Simulation summary

[transition-state theory with Eckart tunneling on ωB97M-V//ωB97X-D3(BJ)] gas-phase formation of BHCl2 and AlH2Cl from BCl3 and AlH3 via ligand exchange (remark: not checked against measurements; in ωB97M-V at 300 °C it's limited by collisions, so only an upper bound; overstated, as the saddle lies below the reactants; a second search found a slower path, over a saddle): log10 of the fraction of collisions leading to reaction at 100 °C (high-pressure limit) = 0.0, log10 of the fraction of collisions leading to reaction at 200 °C (high-pressure limit) = 0.0, log10 of the fraction of collisions leading to reaction at 300 °C (high-pressure limit) = 0.0, log10 of the fraction of collisions leading to reaction at 400 °C (high-pressure limit) = 0.0
[DD-r2SCAN] diamond cubic Si, Cr_i, energetically preferred configuration in each charge state: diagonal component of the isotropic elastic dipole tensor, P_11 = P_22 = P_33 (charge state +1, E_F at VBM, positive for lattice expansion) = 5.1 eV
[transition-state theory on ωB97M-V//r2SCAN+rVV10] β-Si3N4(0001) surface terminated with 6.0 OH nm⁻² and 6.0 NH nm⁻², reaction O-H* + SiMe2(NMe2)2 → O-SiMe2(NMe2)* + HNMe2 (SiMe2(NMe2)2 = bis(dimethylamino)dimethylsilane), 1.50 nm² slab cell, gas phase at 10 Pa (remark: not checked against measurements; the slab has a lower form): Arrhenius activation energy for desorption of the gaseous product at 250 °C = 0.71 eV, log10(k_des/s⁻¹) of the gaseous product at 250 °C = 9.7
[DD-PBE0 on r2SCAN+rVV10 geometries] rhombohedral PrAlO3 (remark: 4f levels left out): calculated electronic band gap = 5.75 eV
[r2SCAN+rVV10//rev-vdW-DF2] CO2 adsorbed on Si-terminated NbSi2(10-12) (remark: the same calculation in rev-vdW-DF2 missed its lab check; the surface itself rearranges; some starts fell apart, so it may be short-lived): adsorption energy E_ads (negative = bound) = -0.64 eV, formation energy taking H2O(g), CH4(g) and H2(g) as reference states = 1.68 eV
[scalar-relativistic r2SCAN] two-atom system of uncharged Si and Tc in free space, lowest-lying state found, rV(r)/(Z_1Z_2) in atomic units (remark: not checked against measurements; r2SCAN's free Tc atom has a configuration that isn't the lowest in CCSD(T)): screening function Φ(R = 0.9 Å) = 0.0166, screening function Φ(R = 1 Å) = 0.0116, screening function Φ(R = 1.1 Å) = 0.00794, screening function Φ(R = 1.2 Å) = 0.00538, screening function Φ(R = 1.3 Å) = 0.00353, screening function Φ(R = 1.4 Å) = 0.00223
[r2SCAN+rVV10] P on S's site beside a vacancy of S in the same plane in free-standing monolayer 2H-MoS2: stable charge state at midgap Fermi level = -1 e
[transition-state theory on rev-vdW-DF2//r2SCAN+rVV10] Cu(111) (clean surface), reaction Hf(NEtMe)4 → Hf(NEtMe)3* + NEtMe* (Hf(NEtMe)4 = tetrakis(ethylmethylamido)hafnium) at a full inhibitor layer of butanethiol (bound by BuSH → C4H9S* + ½ H2; 6.1 per nm²), less one molecule per cell,, 1.48 nm² slab cell, gas phase at 10 Pa (remark: not checked against measurements; a surface atom is drawn up, over an unknown barrier; from a constrained structure, not a true saddle; the final products' energy is unknown; with estimated vibrations): log₁₀ of the net reaction rate per surface site (s⁻¹) at 150 °C, side reactions ignored = -43.8, log₁₀ of the net reaction rate per surface site (s⁻¹) at 250 °C, side reactions ignored = -36.5, log₁₀ of the net reaction rate per surface site (s⁻¹) at 350 °C, side reactions ignored = -31.6
[optB88-vdW//rev-vdW-DF2] Mo(110) with adsorbed cyclo-C(CH)CHCHCHCHCH (remark: the same calculation in rev-vdW-DF2 missed its lab check): ΔE_f [CH4(g)/H2(g) reference] = 5.00 eV
[rev-vdW-DF2] RuCl on Al-terminated RuAl(100): shortest adsorbate-to-substrate Ru–Al bond distance = 2.47 Å, shortest bond between an Ru atom of the adsorbate and an Ru atom of the surface = 3.04 Å, intramolecular Ru–Cl bond length of the adsorbed species = 2.23 Å
[ωB97M-V//ωB97X-D3(BJ)] gas-phase dissociative electron attachment e⁻ + NEtMe → C2H5⁻ + NMe, parent molecule: ethylmethylaminyl radical (remark: not checked against measurements): minimum energy thermochemically required for the reaction at 0 K = 3.34 eV
[PBEsol on r2SCAN geometries] C1 Si1 (P63mc), PKA on the Si sublattice, 4H polytype, PKA on one of the inequivalent sites with 4 C nearest neighbors, 192-atom supercell at 0 K, recoil along [0.71 0.07 -0.78 1], 22° from the direction to a bonded neighbor, impact parameter 0.7 Å with the C atom 1.8 Å ahead, single trajectory at a PKA energy of 67.5 eV (remark: not checked against measurements): maximum potential energy along the trajectory relative to the perfect crystal = 48.15 eV
[r2SCAN+rVV10//rev-vdW-DF2] *NH2NH → *NHNH + *H over Ir(111) (remark: not checked against measurements): ΔE_r (each adsorbed species calculated separately) = 0.28 eV
[LAK on r2SCAN geometries] amorphous InGaZnO4 (cooled at 270 K/ps), Zn atom (bonded to 4 O; 2.91 Å from the defect) at interstitial H (charge +1; as a hydroxyl; nearest metals Ga at 2.4 Å, In at 2.6 Å, In at 2.8 Å, Zn at 2.9 Å and Ga at 3.1 Å) (remark: such values missed their lab check; a learned potential made the glass): ⁶⁷Zn NMR quadrupolar coupling parameter C_Q = 25.1 MHz
[r2SCAN] amorphous In-Zn mixed oxide with a molar In-to-Zn ratio of 1:5, O atom (bonded to 1 In and 3 Zn; 2.75 Å from the defect) at an O vacancy holding two H (charge 0; as two H on metals; the missing O was bonded to 1 In and 3 Zn; nearest metals Zn at 2.0 Å, Zn at 2.1 Å, In at 2.4 Å, Zn at 2.6 Å and Zn at 2.6 Å) (remark: such values missed their lab check; a learned potential made the glass): ¹⁷O quadrupolar coupling constant C_Q = 2.98 MHz, EFG asymmetry parameter η = 0.48
[rev-vdW-DF2] (001) face of bare monoclinic WO3, ordered monolayer of the phosphonic acid C4H11O3P (R-PO(OH)2 → RPO3H* + H*, R = butyl, H* on a surface anion), 1.84 molecules per square nanometre, with 1 in the computational cell (remark: protons moved, so the layer isn't quite the equation's product): number of tail bonds in the gauche conformation = 0 per cell, mean count of surface attachment bonds = 1 per molecule, d(O_mol–W_surf) = 2.13 Å
[HSE06] alpha-quartz SiO2 (P3221), vacancy of Si next to interstitial Li, charge -2, spin 1/2, about C1 symmetry, nucleus: O with 2 Si at 1.61 to 1.64 Å, 2.62 Å from the atom with the most spin (remark: HSE06, which gave the structure, may spread the hole too far): ¹⁷O Fermi contact term = -11.9 MHz, anisotropic part b of the ¹⁷O hyperfine interaction (A∥ = a_iso + 2b) = -2.44 MHz, ¹⁷O nuclear quadrupole coupling e²Qq/h = -5.56 MHz, EFG asymmetry parameter η = 0.18, atomic spin population (Voronoi partitioning) = 0.013 electrons, PAW-sphere s spin population of the atom = 0.001 electrons
[r2SCAN] wurtzite Al0.75Sc0.25N with La on 16.7% of the cation sites, (0001) film at -2% biaxial strain, one quasi-random Al28Sc12La8N48 cell, single domain (remark: not checked against measurements): piezoelectric tensor component e33 = 1.41 C/m², piezoelectric tensor component e31 = -0.75 C/m², piezoelectric tensor component e15 = -0.71 C/m², effective piezoelectric stress coefficient e31,f of a clamped film = -1.40 C/m²
[r2SCAN with HSE06 band edges] cubic Sc2O3 (Ia-3), Sn_Sc, site 8a, first coordination shell 6 × O, average site–O distance 2.12 Å (remark: such peaks were too low in GaN; this method missed its lab check on levels): peak photon energy emitted if hole capture by the -1 charge state is radiative = 2.64 eV
[r2SCAN+rVV10] otherwise H-terminated Si(110), reaction Si2H6(g) → SiH3* + SiH3* (dissociative adsorption; SiH3 goes to the Ge atom and SiH3 to the Si atom) at two bonded surface atoms (bare Si and bare Ge), cell cross-section 1.25 nm² parallel to the surface (remark: this method missed its lab check on barriers): E_a (relative to the adsorbed state) = 0.51 eV, transition-state energy relative to the separated reactants = 0.04 eV, reverse barrier height E_b,rev = 2.31 eV, ΔE‡_overall, largest rise from any state to a subsequent one = 0.51 eV
[RPBE//rev-vdW-DF2] Mo(CH3NCH2)* ⟶ Mo* + CH3NCH2* dissociation on the Si-terminated (112) facet of MoSi2 (tetragonal phase) (remark: this method puts whole depositions too far uphill): ΔE_r (each adsorbed species calculated separately) = 0.79 eV
[LAK] Al4 Co1 La1 (Pmma), r²SCAN geometry, b < c < a setting: Fermi velocity averaged over the Fermi surface = 3.91 ×10⁵ m/s
[DD-PBE0 on HSE06 geometries] ZB GaAs, As_i, charge 0, spin 1/2, about Cs symmetry, nucleus: Ga with 4 As at 2.44 to 2.46 Å, 5.6 Å from the atom with the most spin, mean of 2 alike: atomic spin population (Voronoi partitioning) = 0.015 electrons
[r2SCAN+rVV10] hydroxylated MgO(111), with 13.1 bridging OH per nm², band of the O-H stretch of weakly hydrogen-bonded OH bonded to three Mg (3 modes per cell) at the reacting site after the step O-H* + SiMe3(NMe2) → O-SiMe3* + HNMe2, cell covering 0.9 square nanometres (remark: not checked against measurements; the product may have lower forms): infrared intensity per cell for polarization perpendicular to the surface = 80 km/mol
[B3LYP-D4/C-PCM with 12 explicit outer waters] [Zr(CHO2)(OH)3(H2O)2] dissolved in water, octahedral, singlet, ligand bound by 1 carboxyl O; ligand, in any protonation state: formate: mean Zr–O_carboxyl distance = 2.211 Å, mean Zr–OH bond distance = 2.010 Å, average Zr–OH₂ bond length = 2.294 Å, H-bond count with outer waters (solute as donor) = 6, number of HOH···solute hydrogen bonds from the outer waters = 6
[scalar-relativistic PBE0] two-atom system of uncharged Tc and Os in free space, lowest state found, E(AB) − E(A) − E(B) (remark: not checked against measurements; lacks spin-orbit coupling, which matters here): interaction energy ΔE_int at 1.8 Å = -1.608 eV, interaction energy ΔE_int at 2 Å = -2.730 eV
[TASK] V_N near the Si2N2O/Si(001) interface, site in the amorphous Si2N2O film, 4.6 Å off interface 2, CN = 3 (Si) (remark: one site in one model; the same calculation in HSE06 missed its lab check): effective U for charge state 0 = -0.82 eV
[PBEsol ΔSCF on HSE06 geometries] SiO2 on Si0.75Ge0.25(001) strained to Si, O atom (bonded to 2 Si at 1.60 to 1.61 Å with an angle of 146°; 3.8 Å from the defect's centre; 5.6 Å into the amorphous SiO2 from the interface) at interstitial H (charge -1; 4.3 Å into the amorphous SiO2 from the interface) in a stack (remark: atoms' shifts narrowly missed their lab check; one small model of the interface; the alloy is an ordered stand-in): O 1s BE shift vs. the same atom without the defect = -0.56 eV, O 1s core-level shift in the initial-state approximation, with respect to the same atom in the absence of the defect = -0.56 eV, screening part of the defect-induced O 1s core-level shift (same atom, with vs. without the defect) = 0.00 eV
[PBEsol + Boltzmann transport with a constant mean free path] Ni1 Si3 Sr1 (I4mm), r2SCAN-relaxed structure (remark: the same calculation in r2SCAN missed its lab check): apparent Hall density at T = 295 K based on the magnitude of the average R_H = 4.48 ×10²² cm⁻³, Hall mobility per nm of mean free path at 295 K = 0.937 cm2/V·s
[PBEsol] InP (F-43m), in shear on (110) along [1-10], other stresses relaxed: shear stress (true) at 21% applied shear strain = 3.66 GPa, shear stress (true) at 24.5% applied shear strain = 4.04 GPa, shear stress (true) at 28% applied shear strain = 4.35 GPa, shear stress (true) at 31.5% applied shear strain = 4.55 GPa, shear stress (true) at 35% applied shear strain = 4.62 GPa, shear stress (true) at 38.5% applied shear strain = 4.59 GPa
[ωB97M-V//ωB97X-D3(BJ)] gas-phase dissociation ZrCl3(dmp) → ZrCl3 + dmp, dmp: 3-dimethylaminopropyl (remark: not checked against measurements): BDE at 0 K = 3.77 eV
[detailed balance with unit sticking on RPBE//rev-vdW-DF2] Al(N(CH3)2)2(CH3) adsorbed on Al-terminated γ-TiAl(110) (remark: the same calculation in rev-vdW-DF2 missed its lab check on binding energies): log10 k_des (s⁻¹) at 200 °C = 8.6, log10 k_des (s⁻¹) at 300 °C = 10.7, log10 k_des (s⁻¹) at 400 °C = 12.1